DFT results

compound & space group & system & method & remark & result \\
\hline
InGaZnO4 & No. 10 & nearest-neighbor Vac_In–Vac_O pair, Ga and Zn ordered in rows, charge -1, on the O site with 1 Zn at 1.98 Å and 3 In at 2.15 to 2.17 Å and the In site with 6 O at 2.15 to 2.21 Å, atom: In with 5 O at 2.08 to 2.23 Å, 2.4 Å from the defect & PBEsol ΔSCF on r2SCAN geometries & such values missed their lab check, which had only other elements & In 3d core-level shift relative to the same site in the perfect crystal 0.09 eV; In 3d BE shift referenced to the mean over In sites in the pristine host 0.07 eV \\
ordered Ge0.25Si0.75 & No. 115 & B_i center, atomically ordered alloy & r2SCAN & the guest may have taken a host atom's site; this charge state isn't settled & closest boron–silicon distance, charge state +1 2.05 Å \\
reaction tmm* → CH2C(CH)CH2* + H* on Ru/Si-terminated CsCl-type RuSi(110) & - & tmm: trimethylenemethane & optB88-vdW//rev-vdW-DF2 & not checked against measurements & surface reaction energy ΔE, each adsorbate in its own cell 0.70 eV \\
α-quartz SiO2 & - & nearest-neighbor Hf_Si–Vac_O pair, charge -1, spin 1/2, about C1 symmetry, nucleus: Si with 3 O at 1.68 Å and 1 Hf at 2.62 Å, 2.62 Å from the atom with the most spin & DD-PBE0 on HSE06 geometries & a lower, rearranged state exists & atomic spin population (Voronoi partitioning) 0.161 electrons \\
uncovered (0001) face of ruthenium & - & band of the umbrella of CH3 bonded to Ru and Si (2 modes per cell) at the reacting site before the step Cl* + SiMe3* → SiMe3Cl (earlier: SiMe3Cl dissociates at its bond to Cl), lateral cell size 1.0 nm² & r2SCAN+rVV10 & such values missed their lab check in r2SCAN+rVV10 & mean harmonic wavenumber weighted by IR intensity 1306 cm⁻¹; harmonic wavenumber with deuterium substituted for hydrogen 992 cm⁻¹ \\
In-Ga-Zn oxide (amorphous, 5:1:6 metal atomic ratio) & - & O atom (bonded to 2 In and 2 Zn at 1.97 to 2.15 Å), quenched sample no. 2, free of defects & r2SCAN with semicore states & such values missed their lab check; a learned potential made the glass; the sign means little, as η is near 1 & NQCC C_Q for ¹⁷O -2.17 MHz \\
ferroelectric orthorhombic HfO2 & - & nearest-neighbor C_O–Ti_Hf pair, ground-state configuration in each charge state & HSE06 & its two charges lie on unlike sites or axes; not checked against measurements & (+2/-2) charge transition level above the VBM at -1.5% hydrostatic volume change 3.356 eV; (+2/-2) charge transition level above the VBM at +1.5% hydrostatic volume change 3.310 eV; defect level E(+2/-2) − Ev, (001) biaxial strain of -2% 3.338 eV; defect level E(+2/-2) − Ev, (001) biaxial strain of +2% 3.303 eV; (+2/-2) charge transition level above the VBM at -1% strain under uniaxial stress along [100] 3.331 eV; (+2/-2) charge transition level above the VBM at +1% strain under uniaxial stress along [100] 3.330 eV \\
gas-phase dissociative electron attachment e⁻ + MoCl5(NHtBu) → MoCl5 + NHtBu⁻ & - & - & B2GP-PLYP-D3(BJ)//ωB97X-D3(BJ) & not checked against measurements; the neutral has a lower form & reaction threshold energy from thermochemistry at 0 K 1.19 eV \\
the reaction BH2I* → BHI* + H* on Mo(321) & - & - & rev-vdW-DF2 & not checked against measurements & surface reaction energy ΔE, each adsorbate in its own cell 0.09 eV \\
two-atom system of uncharged Al and Ag in free space & - & lowest electronic state found, unrestricted calculation & scalar-relativistic MP2 & unlike r2SCAN's & 2M_S at R = 1.3 Å 0.00; 2M_S at R = 1.4 Å 0.00 \\
the reaction SiOH* → OH* + Si* on Si-terminated tetragonal MoSi2(112) & - & - & harmonic transition-state theory on optB88-vdW//rev-vdW-DF2 & the same calculation in rev-vdW-DF2 missed its lab check on barriers & log10 of the reverse rate constant in s⁻¹ at 300 °C, per site at unit coverages 2.1 \\
amorphous In-Ga-Zn oxide (In:Ga:Zn = 1:3:2) & - & In atom (with a share of the trapped electrons; neighbours O at 2.12, 2.15, 2.20 and 2.25 Å; nearest metal Ga at 2.64 Å; 2.21 Å from the defect) at an O vacancy (charge 0; the missing O was bonded to 3 In and 1 Ga; nearest metals Ga at 1.7 Å, In at 2.2 Å, In at 2.5 Å, In at 2.6 Å and Zn at 3.1 Å) & LAK ΔSCF on r2SCAN geometries & not checked against measurements; a learned potential made the glass & XPS chemical shift ΔEb of the In 3d level relative to its mean in the defect-free film -0.44 eV \\
Ti-doped polar orthorhombic ZrO2 (Pca2₁) with Ti on 6.25% of cation sites & - & at zero stress, one Zr30Ti2O64 SQS realization, spatially uniform switching, roles of polar and spacer layers exchanged & r2SCAN & not checked against measurements & total energy change on polarization reversal with the dopant configuration frozen 0.0 meV per formula unit; spontaneous polarization Ps (half the switched charge along c) 48.9 μC/cm² \\
two-atom system of uncharged Ti and Sn in free space & - & lowest state found, positive when the dipole vector (− to +) points toward Sn & scalar-relativistic r2SCAN & - & dipole moment at a separation of 0.6 Å -3.63 D; dipole moment at a separation of 0.7 Å -2.47 D; dipole moment at a separation of 0.8 Å -1.80 D; dipole moment at a separation of 0.9 Å -3.67 D; dipole moment at a separation of 1 Å -4.51 D; dipole moment at a separation of 1.1 Å -6.36 D \\
gaseous CuFCl & - & name: chlorofluorocopper & CCSD(T)//ωB97X-D3(BJ) & - & IE_v 11.86 eV \\
Si & Fd-3m & ordered alloy with Bi on 1 of 16 Si sites, neutral Si15Bi cell of symmetry F-43m, in tension along [111], other stresses relaxed & r2SCAN & - & tensile stress (true) at 15% extension 15.7 GPa; tensile stress (true) at 16% extension 15.7 GPa; tensile stress (true) at 17.5% extension 15.7 GPa; tensile stress (true) at 20% extension 14.9 GPa \\
cluster of 5 Rh atoms on TiN(111) where the next N layer is replaced in full by NH & - & prior to any reaction with the substrate & r2SCAN+rVV10 & this method missed its lab check; a lower flat form between the capping groups may have been missed; rests on an intact structure that is metastable against reacting with the surface; an idealized termination & energy of the heaped or upright form less the flat-lying form -2.27 eV \\
amorphous Ga2O3 & - & Ga atom (with a share of the trapped electrons; neighbours O at 1.95, 1.97 and 1.98 Å; nearest metal Ga at 2.46 Å; 2.45 Å from the defect) at an O vacancy holding one H (charge -1; as H on metal; the missing O was bonded to 3 Ga; nearest metals Ga at 1.7 Å, Ga at 1.8 Å, Ga at 2.5 Å, Ga at 3.0 Å and Ga at 3.7 Å) & r2SCAN & a learned potential made the glass; metals trap two of the electrons, and in HSE06 such forms are almost never as stable as charge +1 & increase in s-electron count within the atomic sphere relative to the same atom without the defect 0.10 \\
two-atom system of uncharged Hg and Pb in free space & - & collision: head-on, energy: CM frame, electronic state: lowest found & scalar-relativistic ωB97M-V & not checked against measurements; lacks spin-orbit coupling, which matters here & internuclear separation at closest approach for E = 1 eV 2.311 Å; internuclear separation at closest approach for E = 3 eV 2.127 Å; internuclear separation at closest approach for E = 10 eV 1.874 Å; internuclear separation at closest approach for E = 30 eV 1.621 Å; internuclear separation at closest approach for E = 100 eV 1.337 Å \\
beta-Si3N4 & - & nearest-neighbor P_Si–Vac_N pair, charge -1, spin 1/2, on the N site with 3 Si at a mean 1.74 Å, about C1 symmetry, nucleus: Si with 4 N at 1.72 to 1.74 Å, 5.4 Å from the atom with the most spin & PBEsol on HSE06 geometries & this charge is never the stable one; the isotropic part lacks core polarization & ²⁹Si isotropic hf coupling (Axx + Ayy + Azz)/3 -34.3 MHz; axial component b of the ²⁹Si hyperfine tensor (A∥ = a + 2b) -1.59 MHz \\
Al(CH3CH(CH2)CH3)Br2 adsorbed at the (110) face of Al3Ti with Al termination & - & - & detailed balance with unit sticking on optB88-vdW//rev-vdW-DF2 & the same calculation in rev-vdW-DF2 missed its lab check on binding energies & log10 of the thermal desorption rate constant k_des in s⁻¹ at 200 °C -2.9; log10 of the thermal desorption rate constant k_des in s⁻¹ at 300 °C 0.7; log10 of the thermal desorption rate constant k_des in s⁻¹ at 400 °C 3.2 \\
bare amorphous Al2O3 & - & tetrakis(dimethylamido)hafnium adsorbed on a full inhibitor layer of (dimethylamino)trimethylsilane (bound by SiMe3(NMe2) → SiC4H12N* + CH3*; 0.9 per nm²), 1.11 nm² cell & transition-state theory on rev-vdW-DF2//r2SCAN+rVV10 & not checked against measurements; one patch of a glass that a learned potential made; with estimated vibrations & molecular desorption activation energy from the local Arrhenius slope at 250 °C 0.85 eV; log10 of the first-order rate constant for molecular desorption in s⁻¹ at 150 °C 8.9; log10 of the first-order rate constant for molecular desorption in s⁻¹ at 250 °C 10.9; log10 of the first-order rate constant for molecular desorption in s⁻¹ at 350 °C 12.2 \\
wurtzite ZnO with 66.7% Mg on the cation sublattice & - & (0001) layer biaxially strained by 0%, one Mg32Zn16O48 quasirandom cell, no configurational averaging & r2SCAN+rVV10 & - & volume per cation 23.44 Å3; c/a axial ratio 1.566; average internal parameter u 0.3881; average in-plane normal stress, (σ1 + σ2)/2, tension positive 0.0 GPa \\
Ni(CH3CH(CH3)NCHCHNC(CH3)CH3)* → Ni* + CH3CH(CH3)NCHCHNC(CH3)CH3* on NiAl(110) (mixed Al/Ni termination) & - & - & RPBE//rev-vdW-DF2 & an earlier saddle may be higher; the saddle is mainly another motion than the bond's breaking & forward barrier Ea,fwd, referenced to the adsorbed reactant 1.08 eV \\
a free-standing (100) film of 5 cation layers cut from rock salt (Fm-3m) GaN & - & bare & HSE06 on r2SCAN+rVV10 geometries & not checked against measurements & γ_surf (mean of both faces) 1.02 J/m²; energy relative to bulk wurtzite (P63mc) 1194.9 meV per cation; energy of the crystal that it was cut from relative to the bulk wurtzite (P63mc) phase 967.8 meV per cation; absolute electrostatic potential energy difference between the vacuum regions on either side of the slab 0.01 eV \\
wet-chemical oxidation of the germanium–silicon bond in Ge(SiH3)2F–SiH3 (SiGe cluster model) by aqueous peracetic acid & - & stepwise oxidative pathway, 1 M etchant, 3 added explicit waters & LC-ωPBE-D3(BJ)/SMD//B3LYP-D4 & this method missed its lab check; the change with temperature is unreliable; ωB97M-V's barriers for Ge and SiGe are far above those from measured etch rates & log10 k (Eyring, per bond, k in s⁻¹, 80 °C, 1 M etchant) -4.1 \\